CsKHgPb in Ama2
functional: PBEsol
volume per atom: 42 A^3/atom

BaSrCa4P2Bi2 in P4mm, P4mm chemical order, 100% hetero-pairs
functional: HSEsol
theoretical electronic band gap: 1.5 eV

MnTe3 in P21/m
functional: rev-vdW-DF2
crystallographic density D_x: 7.007 g/cm^3
mean NN distance: 2.717 Å
a: 6.273 Å
lattice constant b: 3.622 Å
c-axis lattice parameter: 9.649 Å
angle between the a and c axes of the conventional cell: 108.9 °

Pt2Mo-type VNi2
functional: PBEsol+DMFT
maximum long-time d-shell magnetic moment in the paramagnetic phase: 0.216 μB
maximum equal-time d-shell moment: 1.898 μB
m*/m_band: 1.401

Ga6NSb5 in P3m1
functional: HSE06
theoretical electronic band gap: 0.0 eV

W4Se3Te5 in Cm
functional: r2SCAN+rVV10
crystallographic density D_x: 9.257 g/cm^3
mean NN distance: 2.614 Å
a: 28.55 Å
lattice constant b: 3.454 Å
c-axis lattice parameter: 5.977 Å
angle between the a and c axes of the conventional cell: 101.5 °

L10 MnPd
functional: LDA
remark: not the ground state; doubtful
near-Fermi-level density of states (DOS, window half-width ≈ 0.2 eV): 0.575 states/eV per atom

Sn4Se3Te in Cmmm, +1.2% (010) biaxial strain
functional: mBEEF
strain energy: 2.887 meV atom⁻¹
direction-averaged in-plane stress σ_ip (positive for tension): 1.500 GPa

KLiZnO2 in C2/m
functional: r2SCAN
a: 10.77 Å
lattice constant b: 3.335 Å
c-axis lattice parameter: 8.208 Å
crystallographic density D_x: 3.735 g/cm^3
mean NN distance: 2.117 Å
angle between the a and c axes of the conventional cell: 120.1 °

CaCuFeGe2 in I-4m2
functional: PET-OMat-S (machine-learned potential)
remark: not the ground state
formation enthalpy: -0.3 eV per atom

BaFeS2O8 in P-3m1, uniaxially strained by -0.75% along [0001]
functional: r2SCAN
volume per atom: 14 A^3/atom

LaCuZn2Si in Imm2
functional: r2SCAN
near-Fermi-level density of states (DOS, window half-width ≈ 0.2 eV): 0.354 states/eV per atom

Sr2LuO3F in P4/nmm
functional: mBJ
directionally averaged hole effective mass (harmonic mean): 2.263 m0

VCo3B2 in P6/mmm
functional: PBEsol
near-Fermi-level density of states (DOS, window half-width ≈ 0.2 eV): 0.790 states/eV per atom
arithmetic mean of the Voigt and Reuss shear moduli: 157.2 GPa
Hill-averaged Young's modulus: 397.6 GPa
elastic stiffness constant C11: 459.0 GPa
elastic stiffness constant C12: 144.2 GPa
elastic stiffness constant C13: 222.9 GPa

Mg2ZrMnN4 in P2/m
functional: r2SCAN
mean Mn-site bond distance (CN = 6): 2.094 Å

Ra2SH2 in I4/mmm
functional: PBEsol
volume per atom: 24 A^3/atom

NpIr2Si2 in P4/nmm, uniaxially strained by +0.75% along [001]
functional: r2SCAN
remark: not the ground state
magnetic moment per atom: 0.7 Bohr magnetons per atom

Ag2AlGaO4 in P2/m
functional: r2SCAN
remark: doubtful
directionally averaged hole effective mass (harmonic mean): 0.801 m0

SrCa3SiGe in P1
functional: r2SCAN
volume per atom: 29 A^3/atom

MgVCo4Ga2 in P4/mmm
functional: PBEsol+DMFT
maximum long-time d-shell magnetic moment in the paramagnetic phase: 0.287 μB
maximum equal-time d-shell moment: 1.771 μB
m*/m_band: 1.573

Y2NiO4 in I4/mmm
functional: HSE06
theoretical electronic band gap: 2.7 eV

zinc-blende cadmium sulfide
functional: DD-RSH-CAM
theoretical smallest direct gap: 2.599 eV
experiment: band gap 2.42 eV (sphalerite, 298 K)

FeIr3Ni2 in Cmmm, on the lattice of FeCo3Ni2
functional: r2SCAN
mean NN distance: 2.450 Å
mean Ir-site bond distance (CN = 12): 2.488 Å

C6H14O5 in C2, P = 6 GPa
functional: r2SCAN+D3(BJ)
remark: doubtful
electron band mass: 2.71 m0

VFePd4 in Cmmm
functional: PBEsol
remark: doubtful
volume per atom: 14 A^3/atom

C18H10Cl2O2S2 in P21/c
functional: r2SCAN+D3(BJ)-ATM
directionally averaged hole effective mass (harmonic mean): 2.885 m0

SrCaS4 in P4/nbm
functional: evGW0@PBEsol
theoretical smallest direct gap: 2.925 eV
50th-percentile optical transition energy: 7.708 eV

Pb2ZnWO6 (lead zinc tungstate) in I4/m
functional: GAM
remark: doubtful
directionally averaged hole effective mass (harmonic mean): 1.065 m0

SnO2 (tin dioxide) in Fd-3m
functional: r2SCAN
arithmetic mean of the Voigt and Reuss shear moduli: 59.24 GPa
Hill-averaged Young's modulus: 147.5 GPa
elastic stiffness constant C11: 149.5 GPa
elastic stiffness constant C12: 69.77 GPa
elastic stiffness constant C44: 77.25 GPa
experiment: SnO2 (P42/mnm): shear modulus 101.7 GPa, Young's modulus 263 GPa (298 K)

NbW2MoTe8 in P3m1
functional: r2SCAN+rVV10
bulk elastic modulus: 39 GPa

Pd4CuIn5 in P3m1, -2% (0001) biaxial strain
functional: LDA
near-Fermi-level density of states (DOS, window half-width ≈ 0.2 eV): 0.434 states/eV per atom

K2NaGeOF5 in I4mm, +2.25% biaxial strain in the (110) plane
functional: PBEsol
directionally averaged hole effective mass (harmonic mean): 2.679 m0
strain energy: 2.659 meV atom⁻¹
direction-averaged in-plane stress σ_ip (positive for tension): 1.702 GPa